crystal; space group; system; theory; volume [Å^3/atom]
Ti2TaS5Se; No. 156; at p = 6 GPa; r2SCAN+D3(BJ); 17.6